First-principles data

Within HSE06, an O vacancy near the interface of monoclinic-phase HfO2(001) on an amorphous SiO2 layer (0.8 Å into monoclinic HfO2 from interface 2, site bonded to 2 Hf) (remark: one site in one model; this method missed its lab check; includes rebonding) is found to have an optical charge-transition level (+1 → 0) above E_V of m-HfO2 of 5.49 eV, an E_rel (q: +1 → 0, after the vertical transition) of 1.28 eV, an optical charge-transition level (0 → +1) above E_V of m-HfO2 of 2.78 eV, an E_rel (q: 0 → +1, after the vertical transition) of 1.42 eV and a mass-weighted displacement ΔQ between charge states +1 and 0 of 7.2 amu^½ Å.

Within binary-encounter-Bethe (BEB) theory on Hartree-Fock orbitals with an ωB97M-V threshold, gaseous HfHCl (name: chlorohydridohafnium) (remark: not checked against measurements; Hartree-Fock's electronic state may differ from DFT's; spin-contaminated) is found to have a total electron-impact ionization cross section at 8 eV of 0.0964 Å², a total electron-impact ionization cross section at 10 eV of 0.732 Å², a total electron-impact ionization cross section at 12 eV of 1.35 Å², a total electron-impact ionization cross section at 15 eV of 2.81 Å², a total electron-impact ionization cross section at 20 eV of 5.08 Å² and a total electron-impact ionization cross section at 30 eV of 7.48 Å².

the gas-phase oxidative addition Ru(PhEt) + H2O → RuH(PhEt)(OH) (PhEt: ethylbenzene) was studied in ωB97M-V//ωB97X-D3(BJ) (ωB97X-V for some structures) (remark: this method missed its lab check on activation energies), where its ΔH‡(298 K) relative to separated reactants on the singlet surface equals 28.7 kJ mol⁻¹.

Within transition-state theory on rev-vdW-DF2//r²SCAN+rVV10, the reaction Cl* + B2H6 → H* + B2H5Cl on Cl-terminated Si0.5Ge0.5(100)-(2×1) (one Cl per dimer atom) (1.22 nm² supercell, gas pressure 10 Pa) (remark: this method missed its lab check on sticking probabilities; a lower path may exist; one random arrangement of the alloy) is found to have an Arrhenius activation energy at 250 °C, relative to the adsorbed state of 1.56 eV, a decadic logarithm of the rate coefficient in s⁻¹ for reaction out of the adsorbed state at 250 °C of -4.0, a log10 of the rate constant of the reverse reaction in s⁻¹ at 250 °C of 1.2 and a log10 of the reaction probability at 250 °C of -17.4.

Within r²SCAN+rVV10, the etch step HBr(g) → Br (on 1 Ti) + H (on 1 O) (HBr splitting its H-Br bond, starting over Ti and O) on TiO2 (rutile, P4₂/mnm, clean (110) surface) (in-plane supercell area: 1.15 nm2) (remark: not checked against measurements; sensitive to the slab's thickness) is found to have an energy of reaction, separated reactants to product of -1.60 eV.

Within transition-state theory on optB88-vdW//r²SCAN+rVV10, the reaction Ru(EtCp)2 → C14H17Ru* + H* (by C-H scission, on the surface's metal atoms; Ru(EtCp)2 = bis(ethylcyclopentadienyl)ruthenium) at a full inhibitor layer of acetylacetone (enol) (bound by Hacac → C5H7O2* + ½ H2; 3.4 per nm²), less one molecule per cell, on bare TiN(100) (1.78 nm² cell, gas at 10 Pa) (remark: not checked against measurements; a product has no bond to the surface, and might desorb; assumes that the H is carried off; its electronic state is in doubt; with estimated vibrations) is found to have a log10 of the net rate per site in s⁻¹ at 150 °C, for this reaction in the absence of competing ones of -14.1, a log10 of the net rate per site in s⁻¹ at 250 °C, for this reaction in the absence of competing ones of -11.6 and a log10 of the net rate per site in s⁻¹ at 350 °C, for this reaction in the absence of competing ones of -9.9.

Within ωB97M-V//ωB97X-D3(BJ), gaseous TiCl3(NHMe) (name: trichloro(methylamido)titanium) is found to have a Ti-centred 3d character of the orbital holding the additional electron in the structurally relaxed anion of 78 %, a Cl-centred 3p character of the orbital holding the additional electron in the structurally relaxed anion of 12 %, a residual weight of the relaxed anion's extra-electron orbital after projecting out the occupied free-atom shells of 8 % and a r_rms of the extra electron's orbital in the relaxed anion of 1.3 Å.

Within r²SCAN on r²SCAN+rVV10 geometries, a Mo atom (bonded to 6 F, and to O of the surface) of intact adsorbed MoF6 on bare amorphous InGaZnO4 (coverage 0.86 per nm²) (remark: one small patch, and a learned potential made the glass; partly dissociated, with a bond stretched by over 18%; a bond of the surface opens; less sure, as electrons probably drifted into a level that the hole pulls down) is found to have a final-state Bader charge of Mo, including the core-hole charge of 2.73 e and an adsorbate Bader electron gain in the core-hole state (overstates charge transfer) of 0.75.